Simulation summary

Formula  Symmetry  Case  Method  Result
AlCu  R-3m  point defect Al_Cu⁰, supercell size: 32 atoms  PBE  average nearest-neighbor outward relaxation at the defect site 0.024 Å; maximum displacement of a host atom from its unrelaxed position 0.079 Å
PbSnSTe(11-20) surface  R3m  4.4 Å thick film  HSE06@PBE  computed direct gap E_g,dir 1.923 eV
LuYTa2O8  P2  point defect V_Ta⁰ (site 2 of 2), supercell size: 24 atoms  PBE  M_tot per cell 1 μB; highest spin moment of any atom 0.207 μB
InTaS2Se2(0 0 1) surface  P21/c  9.5 Å thick film  PET-OMAD-S (machine-learned potential)  surface energy 0.15 J m-2
GaAlN2(1 1 0) surface  P4/mmm  10.4 Å thick film  PBE  computed energy band gap 0.73 eV
corundum-type dititanium trioxide(0001) surface  R-3c  9.3 Å thick film  SevenNet-0 (machine-learned potential)  surface energy 1.12 J m-2
ZrTaC2  R-3m  point defect V_Ta⁰, 28-site supercell, all Δμ = 0 relative to the elemental phases  r²SCAN  energy of formation 6.42 eV
YSc2N3  C2/m  (010) surface, 4.9 Å film  r²SCAN  surface energy 2.77 J m-2